First-principles data

Formula	Symmetry	Theory	Lowest optical-branch frequency at the BZ center (negative for an imaginary mode) [cm⁻¹]
NaMn3O6	C2/m	MACE-MPA-0 (machine-learned potential)	108.3
rhombohedral Ru3Rh3Co	R3m	MACE-MPA-0 (machine-learned potential)	68.57